At the ωB97M-V/C-PCM//B3LYP-D4 level, Ti–N bond cleavage in Ti(OH)$_3$-NHTi(OH)$_3$ (a cluster model of an oxidized titanium nitride surface) by H$_2$SO$_4$ in aqueous solution (1 M pre-complexed etchant, +3 explicit H2O, new metal-ligand bond forms first) (remark: this method missed its lab check; the change with temperature is unreliable; rough, as its top isn't a saddle; the metal has fewer neighbors than in many solids, so may react far more easily than its film; the metal may hold too few waters; ωB97M-V's barriers on metals are below measured ones; forms with a further bridge, which can be much lower, were left out) shows a log10 of the per-bond transition state theory rate in s⁻¹ at 80 °C with 1 M preformed etchant complex of 6.0 and a log10 of the per-bond transition state theory rate in s⁻¹ at 160 °C with 1 M preformed etchant complex of 7.6. At the ωB97M-V/C-PCM//B3LYP-D4 level, Si–Ge hydrolysis (cluster: Si(GeH$_3$)$_3$-GeH$_3$, model for: SiGe, reagent and solvent: water) (direct pathway with no adduct intermediate, in pure water, 3 extra water molecules treated explicitly) (remark: this method missed its lab check; the change with temperature is unreliable; rough, as its top isn't a saddle; ωB97M-V's barriers for Ge and SiGe are far above those from measured etch rates) shows a log10 of the pseudo-first-order Eyring rate constant per bond in s⁻¹ at 80 °C in pure water of -12.7 and a log10 of the pseudo-first-order Eyring rate constant per bond in s⁻¹ at 160 °C in pure water of -9.3. At the r²SCAN-D4/SMD//B3LYP-D4 level, the aqueous reaction Al(OH)$_2$(H$_2$O)-OSi(OH)$_3$ + H$_3$PO$_4$ (Al–O cleavage, Al silicate cluster model) (with 3 extra explicit water molecules and 1 M etchant, route where the new group first attaches to the metal) (remark: this method missed its lab check; the change with temperature is unreliable; the metal has fewer neighbors than in many solids, so may react far more easily than its film; the metal may hold too few waters; ωB97M-V's barriers on metals are below measured ones; forms with a further bridge, which can be much lower, were left out) shows a decadic logarithm of the Eyring–Polanyi rate per bond in s⁻¹ at 80 °C with etchant at 1 mol dm⁻³ of 7.8 and a decadic logarithm of the Eyring–Polanyi rate per bond in s⁻¹ at 160 °C with etchant at 1 mol dm⁻³ of 8.8. According to PBE0-D3(BJ)/SMD//B3LYP-D4, the Si(NH$_2$)(OH)$_2$-N(SiH$_3$)$_2$ + H$_3$O⁺ acid hydrolysis reaction in water (Si–N cleavage, silicon nitride cluster model) (with 3 extra explicit water molecules and 1 M etchant, via an associative route) (remark: this method missed its lab check; the change with temperature is unreliable; ωB97M-V's Si-N barriers are far below those from measured etch rates) has a decadic logarithm of the Eyring–Polanyi rate per bond in s⁻¹ at 80 °C with etchant at 1 mol dm⁻³ of 7.1 and a decadic logarithm of the Eyring–Polanyi rate per bond in s⁻¹ at 160 °C with etchant at 1 mol dm⁻³ of 6.1. According to r²SCAN-D4/SMD//B3LYP-D4, the aqueous oxidation of the Ge-Ge bond of GeH2(GeH3)-GeH3 (a cluster model of germanium) by ClO⁻ (3 further explicit waters, etchant at 1 mol/L, one-step oxidation) (remark: this method missed its lab check; the change with temperature is unreliable; ωB97M-V's barriers for Ge and SiGe are far above those from measured etch rates) has a decadic logarithm of the Eyring–Polanyi rate per bond in s⁻¹ at 80 °C with etchant at 1 mol dm⁻³ of -1.0. At the PBE0-D3(BJ)/SMD//B3LYP-D4 level, the aqueous cleavage of the Sn-O bond of Sn(OH)3-OSn(OH)3 (a cluster model of SnO2) by H2SO4 (3 further explicit waters, etchant at 1 mol/L, its parts already together, a path on which the metal first binds the new group) (remark: this method missed its lab check; the change with temperature is unreliable; the metal has fewer neighbors than in many solids, so may react far more easily than its film; the metal may hold too few waters; ωB97M-V's barriers on metals are below measured ones; forms with a further bridge, which can be much lower, were left out) shows a log10 of the per-bond transition state theory rate in s⁻¹ at 80 °C with 1 M preformed etchant complex of 5.8 and a log10 of the per-bond transition state theory rate in s⁻¹ at 160 °C with 1 M preformed etchant complex of 7.2. At the DLPNO-CCSD(T)/CBS//B3LYP-D4 plus ωB97M-V/SMD solvation level, the aqueous-phase reaction of HF, aided by H$_3$O⁺, with the silicon nitride model compound Si(NH$_2$)$_2$(OH)-NHSiH$_3$ to break the Si–N bond (3 additional explicit water molecules, 1 M preassociated etchant, associative pathway) (remark: this method missed its lab check; the change with temperature is unreliable; probably overstates the barrier, as another protonated group would leave first; ωB97M-V's Si-N barriers are far below those from measured etch rates) shows a log10 of the per-bond transition state theory rate in s⁻¹ at 80 °C with 1 M preformed etchant complex of 6.3. According to r²SCAN-D4/SMD//B3LYP-D4, the aqueous cleavage of the Ge-Cl bond of Ge(OH)3-Cl by HF2⁻ (3 further explicit waters, etchant at 1 mol/L, associative path) (remark: this method missed its lab check; the change with temperature is unreliable) has a decadic logarithm of the Eyring–Polanyi rate per bond in s⁻¹ at 80 °C with etchant at 1 mol dm⁻³ of 9.9.